At the r2SCAN+rVV10 level, the (33-1) surface of InGa2Sb3 [Cc] shows a surface energy per unit area of 0.63 J m⁻².
At the DFT (r2SCAN) level, Sr₃BiN [#221] shows a cell volume per atom of 28.5 Å^3/atom.